1. V3IrN (Pm-3m): HSE density of states within about 0.2 eV of the Fermi level 0.529 states/eV per atom, shear modulus (Hill average) 100.2 GPa, Young's modulus (Hill average) 271.1 GPa, elastic constant C11 491.6 GPa, elastic constant C12 212.4 GPa, elastic constant C44 80.11 GPa